First-principles data

When Au4 Ba1 Ca3 [P4/mmm] is calculated with r2SCAN, the formation energy is -0.77 eV per atom.

When KCoCrSe3 [P21/m] is calculated with r2SCAN, the mean Bader charge (K) is 0.82 e, the mean Bader charge (Co) is 0.68 e, the mean Bader charge (Cr) is 1.27 e and the mean Bader charge (Se) is -0.92 e.

We ran r2SCAN on Ag2 In1 O4 Sc1 [P-3m1] and found that its distance to the next valence band is 0.00 eV.

When Li1 S3 Ta1 [C2/m] is calculated with r2SCAN, the electron mass (at 6° from a) is 0.83 m_e, the electron mass (along b) is 0.92 m_e and the electron mass (at 6° from the normal to the ab plane) is 2.1 m_e.

When K4 Na1 Pa3 Se8 [R-3m] is calculated with r2SCAN+rVV10, the mean Bader basin volume (K) is 21.4 Å³, the mean Bader basin volume (Na) is 9.4 Å³, the mean Bader basin volume (Pa) is 22.0 Å³ and the mean Bader basin volume (Se) is 38.8 Å³.

We ran r2SCAN+rVV10 on In1 Np1 S6 Sr2 [P2_1/c] and found that its other spins edge below the valence band top is 0.59 eV and its other spins edge above the conduction band bottom is 1.06 eV.

We ran r2SCAN on Na3PaS4 [P2/c] and found that its hole mass (at 3° from [101]) is 1.7 m_e, its hole mass (along b) is 2.3 m_e and its hole mass (at 2° from [10−1]) is 16 m_e.

We ran r2SCAN+rVV10 shifted to the HSE06 gap on C24H16O4 [C2] and found that its refractive index at 589 nm (along b) is 1.65, its refractive index at 589 nm (at 44° from a) is 1.99 and its refractive index at 589 nm (at 34° from c) is 2.18.

We ran r2SCAN on Pt4 Sc3 Zr1 [I4/mmm] and found that its formation energy is -1.22 eV per atom.

We ran r2SCAN on Au1 In1 Ni1 Pd1 [F-43m] and found that its interband ε2 (3 eV) is 7.8 and its interband ε2 (5 eV) is 7.1.

We ran r2SCAN on Sc(HPO4)(H2PO4)·H2O [P2_1/c] and found that its r2SCAN gap without the coupling is 5.48 eV.

When SrGaO(BO3) [Pccn] is calculated with HSE06, the calculated band gap is 5.73 eV.

When Ga2 Hf1 Ni4 Zr1 [P-6m2] is calculated with r2SCAN, the bulk modulus is 170 GPa.

We ran r2SCAN on Ba2 Bi1 O11 V3 [P2_1/c] and found that its electron mass (at 3° from a) is 4.9 m_e, its electron mass (along b) is 5.0 m_e and its electron mass (at 3° from the normal to the ab plane) is 25 m_e.

We ran r2SCAN on Sc3PdZn3Ge2 [P-62m] and found that its permittivity at 633 nm (ε1) is 6.1 and its permittivity at 633 nm (ε2) is 19.

We ran r2SCAN on Ag1 La2 O2 [I4/mmm] and found that its states at the Fermi level is 0.30 per eV per atom.

We ran r2SCAN+U+rVV10 on Br3 Cs1 V1 [P6_3/mmc] and found that its mean Bader basin volume (Cs) is 37.5 Å³, its mean Bader basin volume (V) is 11.8 Å³ and its mean Bader basin volume (Br) is 35.2 Å³.

We ran r2SCAN+rVV10 on Gd2 Rb2 S1 Te3 [P3m1] and found that its hole mass (in the ab plane) is 0.45 m_e.

When Eu1 In1 Rh1 [Pnma] is calculated with r2SCAN, the states at the Fermi level is 0.80 per eV per atom.

When Be1 O2 Zn1 [I-42d] is calculated with r2SCAN, the quadrupole coupling size (Be) is 0.077 MHz, the highest NQR line (Be) is 0.039 MHz, the field gradient Vzz (O) is -1.23 ×10²¹ V/m², the field gradient's asymmetry (O) is 0.92, the quadrupole coupling size (O) is 0.763 MHz and the highest NQR line (O) is 0.204 MHz.

We ran r2SCAN+rVV10 on F5 I1 N2 O4 [P-1] and found that its energy above hull is 27 meV/atom, its cohesive energy is 3.19 eV/atom, its density is 3.30 g/cm³ and its formation energy with spin-orbit coupling is -0.947 eV/atom.

We ran r2SCAN+U on Fe1 K3 O12 S3 [R-3] and found that its volume is 14.8 Å³ per atom.

We ran r2SCAN on As2 Pd2 Sr1 [I4/mmm] and found that its reflectance (450 nm) is 37 %, its reflectance (550 nm) is 48 %, its reflectance (633 nm) is 50 % and its reflectance (650 nm) is 52 %.

We ran r2SCAN on Au2 Ba1 O4 [I4_1/a] and found that its bulk over shear modulus is 3.06, its longitudinal sound speed is 4.03 km/s, its transverse sound speed is 1.92 km/s, its mean sound speed is 2.16 km/s, its Debye temperature is 259 K and its minimum lattice thermal conductivity is 0.71 W/(m K).